Computed values

According to LDA, copper diphosphide (CuP<sub>2</sub>) (P2<sub>1</sub>/c) (+2.4% uniaxial strain along [010]) has an effective mass of electrons of 0.70 mₑ.
According to PBE, ordered Cd<sub>0.5</sub>Zn<sub>0.5</sub>SiO<sub>3</sub> (R3) has an effective mass of electrons of 0.32 mₑ.
At the WC level, scandium copper indium oxide (ScCu<sub>2</sub>InO<sub>4</sub>) (P-3m1) shows an effective mass of electrons of 0.47 mₑ.
At the PBE level, lanthanum lead niobium oxide (LaPb<sub>2</sub>NbO<sub>6</sub>) (Pmm2) shows an effective mass of electrons of 0.42 mₑ.
According to mBJ, CdZnW2O8 (P2) (+4.5% shear strain between [001] and [010]) has an effective mass of electrons of 2.83 mₑ.
According to r2SCAN+rVV10, AsBrSn (P3m1) has an effective mass of electrons of 0.38 mₑ.
According to LDA, ordered Ba<sub>0.5</sub>Sr<sub>0.5</sub>TiO<sub>3</sub> (P4/mmm) (+3.6% biaxial strain in the (110) plane) has an effective mass of electrons of 0.58 mₑ.
At the r²SCAN level, mercury thiogallate (HgGa<sub>2</sub>S<sub>4</sub>) (Aem2) shows an effective mass of electrons of 0.21 mₑ.